{"formula": "Pd5Sn7", "sg": "I4mm", "xc": "PBEsol", "electronic density of states near the Fermi level (within about 0.4 eV) [states/eV per atom]": 0.387, "G_H [GPa]": 33.44, "E_Hill [GPa]": 90.62, "stiffness matrix element C11 [GPa]": 159.2, "stiffness matrix element C12 [GPa]": 86.33, "stiffness matrix element C13 [GPa]": 75.66}
{"formula": "intermetallic FeAl2", "sg": "Fmmm, No. 69", "xc": "PBEsol", "electronic density of states near the Fermi level (within about 0.4 eV) [states/eV per atom]": 0.575, "highest zone-center phonon frequency of the computed cell [cm^-1]": 422.3, "largest on-site spin moment [μB]": 0.942}
{"formula": "lanthanum rhodium lead silicide (La4Rh4PbSi3)", "sg": "I4mm, No. 107", "xc": "OFR2", "electronic density of states near the Fermi level (within about 0.4 eV) [states/eV per atom]": 0.905}
{"formula": "intermetallic NiCo", "sg": "Fddd, No. 70", "xc": "r2SCAN", "electronic density of states near the Fermi level (within about 0.4 eV) [states/eV per atom]": 0.829, "spin polarization near E_F [%]": -68.09, "highest zone-center phonon frequency of the computed cell [cm^-1]": 293.0, "largest on-site spin moment [μB]": 1.967, "lab value": "NiCo (Fm-3m): ordered moment 1.8 μB (for Co, neutron diffraction)"}
{"formula": "intermetallic Pd5Hg", "sg": "C2/m, No. 12", "xc": "r2SCAN+D3(BJ)-ATM+SOC", "electronic density of states near the Fermi level (within about 0.4 eV) [states/eV per atom]": 1.188}
{"formula": "intermetallic La4Pt2Zn3Ag3", "sg": "Fmm2, No. 42", "xc": "SCAN+rVV10", "electronic density of states near the Fermi level (within about 0.4 eV) [states/eV per atom]": 0.638}
{"formula": "FeB-type HfSi", "xc": "HISS", "electronic density of states near the Fermi level (within about 0.4 eV) [states/eV per atom]": 0.185}
{"formula": "Hf10PbSi", "sg": "C2/m", "case": "on the lattice of Ti10PbSi", "xc": "BEEF-vdW", "electronic density of states near the Fermi level (within about 0.4 eV) [states/eV per atom]": 0.841}